{"compound": "Mn6ZnSnC2", "space_group": "P4/mmm", "system": "+3.6% uniaxial strain along [100], other dimensions held", "method": "MACE-MPA-0 (machine-learned potential)", "E_strained − E_unstrained [meV/atom]": 10.77, "uniaxial stress (tension positive) [GPa]": 7.690}
{"compound": "Ge2CO2", "space_group": "I-4m2", "system": "(001) biaxial strain, ε = -0.5%", "method": "PBE+D3", "atomic volume [Å3/atom]": 12}
{"compound": "Hg4SeTe2S", "space_group": "Aem2", "method": "GGA-PBEsol", "energy relative to the Pm ordering with 46% unlike pairs [meV/atom]": -0.718}
{"compound": "KNiPS4", "space_group": "P42/mnm", "system": "(001) biaxial strain, ε = +1%", "method": "GGA-PBEsol", "me* [m₀]": 1.12}